First-principles data

GGA-PBEsol gives a substitutional Sc impurity at the Ga site (site 2 of 2) in Ga₂MgGeN₄ [I4̄] (1 in 10) a substitution energy of -1.75 eV.

PBE+D3(BJ) predicts that a substitutional Se impurity at the Br site in VPBr [P6₃mc] (1 in 8) has a substitution energy of 0.15 eV.

r2SCAN+D3(BJ) gives a substitutional Ta impurity at the Mo site in MoWS₃Se [P3m1] (1 in 4) a substitution energy of -0.77 eV.

DFT-LDA predicts that a substitutional Cd impurity at the Ga site in gallium phosphide (GaP) [R3m] (under +1.6% of biaxial strain in the (111) plane, 1 in 16) has a substitution energy of 1.20 eV.

LAK predicts that O substituting for N (site 2 of 3) in B2NP [Cm] (1 in 6) (remark: doubtful: it includes the strain energy of another functional's geometry) has a substitution energy of -0.54 eV.

r2SCAN meta-GGA predicts that a substitutional W impurity at the Ta site in Nb₂TaN₃ [Amm2] (1 in 5) has a substitution energy of 1.76 eV.

DFT-LDA predicts that a substitutional B impurity at the Si site (next to 4 Si) in ordered Ge₀.₂₅Si₀.₇₅ [P4̄m2] (1 in 24) (remark: doubtful: it includes the strain energy of another functional's geometry) has a substitution energy of 0.56 eV.

r2SCAN+D3(BJ) predicts that a substitutional Al impurity at the Mo site in MoWS₂Te₂ [Cm] (1 in 6) has a substitution energy of 2.72 eV.

GGA-PBEsol predicts that a substitutional P impurity at the N site (site 3 of 4) in ordered Al₀.₅In₀.₅N [Cm] (1 in 16) has a substitution energy of 2.10 eV.

GGA-PBEsol predicts that a substitutional P impurity at the O site in NiK₂O₂ [I4/mmm] (under -1% of biaxial strain in the (001) plane, 1 in 10) has a substitution energy of 4.43 eV.

PBE+D3 gives a substitutional Se impurity at the Sb site in SrLiSb [Pnma] (1 in 8) (remark: doubtful: it includes the strain energy of another functional's geometry) a substitution energy of -0.34 eV.

GGA-PBE gives a substitutional Ga impurity at the Si site in WGeSi [I4mm] (1 in 9) a substitution energy of 0.31 eV.

r2SCAN meta-GGA predicts that a substitutional As impurity at the C site (site 3 of 3) in ordered Sn₀.₂Si₀.₈C [I4̄m2] (1 in 25) (remark: doubtful) has a substitution energy of 2.99 eV.

GGA-PBE predicts that Pb substituting for In in InGaTe2 [R-3m] (1 in 13) (remark: doubtful: it includes the strain energy of another functional's geometry) has a substitution energy of 0.04 eV.

SCAN gives a substitutional As impurity at the Si site in Pd₂CaSi₂ [I4/mmm] (1 in 10) (remark: doubtful: it includes the strain energy of another functional's geometry) a substitution energy of -0.12 eV.

GGA-PBEsol predicts that a substitutional vanadium impurity at the Mo site in cubic sodium molybdate (1 in 8) has a substitution energy of 1.44 eV.

GGA-PBEsol predicts that Cd substituting for Sn in rock-salt SnP [Fm-3m] (1 in 16) has a substitution energy of 0.24 eV.

SevenNet-0 (machine-learned potential) gives a substitutional In impurity at the Al site (next to 8 Al, 2 Nb and 2 Ta) in ordered Ta₀.₅Nb₀.₅Al₃ [C2/m] (1 in 36) a substitution energy of 1.02 eV.

PET-OMat-S (machine-learned potential) predicts that a substitutional Hf impurity at the Sc site (site 1 of 3) in AlSc₅N₆ [C2/m] (1 in 15) has a substitution energy of -0.37 eV.

r2SCAN meta-GGA predicts that a substitutional B impurity at the C site (next to 4 Ti and 2 W) in WTi₃C₂ [Ima2] (1 in 8) has a substitution energy of 0.74 eV.

PET-OMAD-S (machine-learned potential) gives a substitutional Cd impurity at the Sb site in GST124 (GeSb₂Te₄) [R3̄m] (1 in 8) a substitution energy of -0.33 eV.

rev-vdW-DF2 gives a substitutional Cl impurity at the S site (site 1 of 2) in Pt₃S₂Se₄ [P3m1] (1 in 8) a substitution energy of 0.38 eV.

r2SCAN meta-GGA gives a substitutional Sn impurity at the Al site (site 2 of 4) in ordered AlAs₀.₈₇₅Sb₀.₁₂₅ [C2] (1 in 16) a substitution energy of 1.97 eV.

r2SCAN+rVV10 predicts that a substitutional Zn impurity at the In site (next to 3 As and 1 Sb) in AlInSbAs [P3m1] (1 in 9) (remark: doubtful: it includes the strain energy of another functional's geometry) has a substitution energy of -0.02 eV.